1. gas-phase reaction ZnH(OEt) → ZnH + OEt: r2SCAN-D4//PBE0-D3(BJ) (remark: not checked against measurements) DH_298 (bond dissociation enthalpy) 345.3 kJ/mol
2. gas-phase reaction Ir(iPr-amd)(CO)2 → Ir(CO)2 + iPr-amd, iPr-amd: N,N'-diisopropylacetamidinato: r2SCAN-D4//PBE0-D3(BJ) (remark: not checked against measurements; spin-orbit coupling is treated only roughly) DH_298 (bond dissociation enthalpy) 426.4 kJ/mol
3. the gas-phase reaction BCl2(OtBu) → BCl2 + OtBu: ωB97M-V//PBE0-D3(BJ) (remark: not checked against measurements) DH_298 (bond dissociation enthalpy) 571.2 kJ/mol, ΔrG (298 K, 1 bar) 515 kJ/mol, ΔrG (500 K, 1 bar) 475 kJ/mol, ΔrG (700 K, 1 bar) 436 kJ/mol
4. the gas-phase reaction PBr2 → PBr + Br: CCSD(T)//PBE0-D3(BJ) DH_298 (bond dissociation enthalpy) 251.9 kJ/mol
5. the gas-phase reaction Y(OH)3 → Y(OH)2 + OH: PBE0-D3(BJ) (remark: not checked against measurements) DH_298 (bond dissociation enthalpy) 496.7 kJ/mol, ΔS of reaction at T = 298 K and p = 1 bar 148 J/(mol K)
6. the gas-phase reaction ZnCl2 → ZnCl + Cl: ωB97M(2)//PBE0-D3(BJ) DH_298 (bond dissociation enthalpy) 428.0 kJ/mol
7. gas-phase reaction TaHF4 → TaHF3 + F: ωB97M(2)//PBE0-D3(BJ) DH_298 (bond dissociation enthalpy) 584.2 kJ/mol
8. the gas-phase reaction WCl2(OiPr)4 → WCl2(OiPr)3 + OiPr: r2SCAN-D4//PBE0-D3(BJ) (remark: not checked against measurements) DH_298 (bond dissociation enthalpy) 330.9 kJ/mol
9. the gas-phase reaction S(OEt)2 → S(OEt) + OEt: CCSD(T)//PBE0-D3(BJ) (remark: not checked against measurements) DH_298 (bond dissociation enthalpy) 269.5 kJ/mol
10. gas-phase reaction GeCl4 → GeCl3 + Cl: r2SCAN-D4//PBE0-D3(BJ) DH_298 (bond dissociation enthalpy) 359.3 kJ/mol
11. gas-phase reaction MgCp(NEtMe) → MgCp + NEtMe: ωB97M-V//PBE0-D3(BJ) (remark: not checked against measurements) DH_298 (bond dissociation enthalpy) 295.3 kJ/mol, ΔrG (298 K, 1 bar) 248 kJ/mol, ΔrG (500 K, 1 bar) 214 kJ/mol, ΔrG (700 K, 1 bar) 180 kJ/mol
12. gas-phase reaction GaMe2(OiPr) → GaMe(OiPr) + Me: CCSD(T)//PBE0-D3(BJ) (remark: not checked against measurements) DH_298 (bond dissociation enthalpy) 318.3 kJ/mol
13. gas-phase reaction CoCp(CO)(N2) → CoCp(CO) + N2: CCSD(T)//PBE0-D3(BJ) (remark: a ground state's spin is unsure; a large T1 diagnostic) DH_298 (bond dissociation enthalpy) 67.1 kJ/mol
14. the gas-phase reaction SbMe2(OiPr) → SbMe2 + OiPr: r2SCAN-D4//PBE0-D3(BJ) (remark: not checked against measurements) DH_298 (bond dissociation enthalpy) 279.7 kJ/mol
15. gas-phase reaction Co(CO)2(NO)(CNMe) → Co(CO)2(NO) + CNMe, CNMe: methyl isocyanide: PBE0-D3(BJ) (remark: this method missed its lab check; the functionals disagree widely) DH_298 (bond dissociation enthalpy) 156.9 kJ/mol, ΔS of reaction at T = 298 K and p = 1 bar 151 J/(mol K)
16. the gas-phase reaction WI5 → WI4 + I: ωB97M-V//PBE0-D3(BJ) (remark: unsure, as CCSD(T) disagrees) DH_298 (bond dissociation enthalpy) 85.8 kJ/mol, ΔrG (298 K, 1 bar) 50 kJ/mol, ΔrG (500 K, 1 bar) 25 kJ/mol, ΔrG (700 K, 1 bar) 0.0 kJ/mol
17. gas-phase reaction RuCpMe(CO)2 → RuCpMe(CO) + CO: CCSD(T)//PBE0-D3(BJ) DH_298 (bond dissociation enthalpy) 206.0 kJ/mol
18. gas-phase reaction TiMe → Ti + Me: ωB97M-V//PBE0-D3(BJ) (remark: a ground state's spin is unsure) DH_298 (bond dissociation enthalpy) 209.6 kJ/mol, ΔrG (298 K, 1 bar) 176 kJ/mol, ΔrG (500 K, 1 bar) 152 kJ/mol, ΔrG (700 K, 1 bar) 129 kJ/mol
19. the gas-phase reaction HfCpEt3 → HfCpEt2 + Et: ωB97M(2)//PBE0-D3(BJ) (remark: not checked against measurements) DH_298 (bond dissociation enthalpy) 309.5 kJ/mol
20. the gas-phase reaction AlCl2(NHEt) → AlCl2 + NHEt: PBE0-D3(BJ) (remark: not checked against measurements) DH_298 (bond dissociation enthalpy) 395.7 kJ/mol, ΔS of reaction at T = 298 K and p = 1 bar 174 J/(mol K)
21. gas-phase reaction Cu(hfac)(vtms) → Cu(hfac) + SiMe3(vinyl), hfac: hexafluoroacetylacetonato, vtms: vinyltrimethylsilane: ωB97M-V//PBE0-D3(BJ) (remark: this method missed its lab check) DH_298 (bond dissociation enthalpy) 167.4 kJ/mol, ΔrG (298 K, 1 bar) 112 kJ/mol, ΔrG (500 K, 1 bar) 71 kJ/mol, ΔrG (700 K, 1 bar) 31 kJ/mol
22. gas-phase reaction AlMe2Et → AlMeEt + Me: ωB97M-V//PBE0-D3(BJ) (remark: not checked against measurements) DH_298 (bond dissociation enthalpy) 356.0 kJ/mol, ΔrG (298 K, 1 bar) 315 kJ/mol, ΔrG (500 K, 1 bar) 286 kJ/mol, ΔrG (700 K, 1 bar) 257 kJ/mol
23. gas-phase reaction Rh(EtCp)(chd) → Rh(EtCp) + chd, chd: 1,3-cyclohexadiene: CCSD(T)//PBE0-D3(BJ) (remark: not checked against measurements) DH_298 (bond dissociation enthalpy) 364.2 kJ/mol
24. the gas-phase reaction HfEtCl3 → HfEtCl2 + Cl: r2SCAN-D4//PBE0-D3(BJ) (remark: not checked against measurements) DH_298 (bond dissociation enthalpy) 526.2 kJ/mol
25. gas-phase reaction CuCp(OH2) → CuCp + H2O: r2SCAN-D4//PBE0-D3(BJ) (remark: this method missed its lab check) DH_298 (bond dissociation enthalpy) 103.7 kJ/mol
26. gas-phase reaction SeMe(SMe) → SeMe + SMe: r2SCAN-D4//PBE0-D3(BJ) (remark: not checked against measurements) DH_298 (bond dissociation enthalpy) 228.7 kJ/mol
27. the gas-phase reaction AlMe2(dmp) → AlMe2 + dmp, dmp: 3-dimethylaminopropyl: CCSD(T)//PBE0-D3(BJ) (remark: not checked against measurements) DH_298 (bond dissociation enthalpy) 436.2 kJ/mol
28. gas-phase reaction TaEt5 → TaEt4 + Et: PBE0-D3(BJ) DH_298 (bond dissociation enthalpy) 211.1 kJ/mol, ΔS of reaction at T = 298 K and p = 1 bar 239 J/(mol K)
29. gas-phase reaction Bi(tBu)Cl2 → BiCl2 + tBu: ωB97M-V//PBE0-D3(BJ) (remark: not checked against measurements) DH_298 (bond dissociation enthalpy) 185.7 kJ/mol, ΔrG (298 K, 1 bar) 127 kJ/mol, ΔrG (500 K, 1 bar) 87 kJ/mol, ΔrG (700 K, 1 bar) 47 kJ/mol
30. gas-phase reaction Ir(CO)3(NO) → Ir(CO)2(NO) + CO: r2SCAN-D4//PBE0-D3(BJ) (remark: not checked against measurements) DH_298 (bond dissociation enthalpy) 147.3 kJ/mol
31. gas-phase reaction NHI2 → NHI + I: CCSD(T)//PBE0-D3(BJ) (remark: not checked against measurements) DH_298 (bond dissociation enthalpy) 135.6 kJ/mol
32. the gas-phase reaction GeCl3(NEt2) → GeCl3 + NEt2: PBE0-D3(BJ) (remark: not checked against measurements) DH_298 (bond dissociation enthalpy) 280.5 kJ/mol, ΔS of reaction at T = 298 K and p = 1 bar 191 J/(mol K)